r²SCAN run on Ta5W4B2 (Cmmm), (010) surface finished: WF = 5.05 eV
r2SCAN+rVV10 run on Rb2Na2Sn2Sb2BrCl (R3m), temperature: 300 finished: maximum directional lattice thermal conductivity at room temperature from the Boltzmann transport equation with r2SCAN = 1.05 W m-1 K-1, isotopically pure average lattice thermal conductivity at room temperature (r2SCAN, BTE) = 0.90 W m-1 K-1, relative weight of four-phonon processes in the scattering of heat-conducting phonons at room temperature (r2SCAN Boltzmann transport) = 13.2 %, r2SCAN BTE mean free path Λ_50 at 50% thermal conductivity accumulation at room temperature = 9.0 nm, a-axis lattice thermal conductivity at room temperature (r2SCAN, phonon BTE) = 1.05 W m-1 K-1, BTE-calculated b-direction phonon thermal conductivity κ_ph at room temperature in r2SCAN = 1.05 W m-1 K-1
r²SCAN run on Cu10Si3 (P-43m) finished: density = 7.82 g/cm3, E_compound − E_competing phases = 66 meV atom⁻¹, cohesive energy = 4.08 eV/atom, electronic density of states at the Fermi level N(E_F) = 0.15 per eV per atom
r²SCAN run on CsPuO4 (P21/c) finished: density = 6.60 g/cm3, E_compound − E_competing phases = -32 meV atom⁻¹, cohesive energy = 4.97 eV/atom
r2SCAN+U run on Cu3CoRh2O6 (C2/m) finished: modulus of rigidity = 54 GPa, Young modulus = 147 GPa
r2SCAN+rVV10 run on MgBeTe2 (I-42d) finished: bulk modulus = 48 GPa
r²SCAN run on Ni3B (trinickel boride) (Pnma) finished: bulk modulus = 251 GPa
Meep, on r2SCAN+U with the gap of HSE06 run on Cu2V2O7 (P21/c), gap: HSE06, wavelength: 193, period: 100, width: 30, height: 150 finished: WGP extinction ratio at 193 nm = 37.3 dB, WGP transmittance at 193 nm = 24 %